Calculated properties

wurtzite cadmium sulphide in P6_3mc by GW (G₀W₀@PBEsol) → calculated VBM–CBM gap 1.98 eV; vs experimental value: band gap 2.4 eV (bulk)
ordered W0.5Mo0.5Se2, two-dimensional crystal, in-plane strain: +2%, biaxial by GGA-PBE → mean NN distance 2.556 angstrom, separation of the outermost nuclei along the surface normal 3.303 angstrom, distance from selenium to the closest atom in its first coordination shell 2.553 angstrom, largest Se–ligand distance in the first coordination shell 2.563 angstrom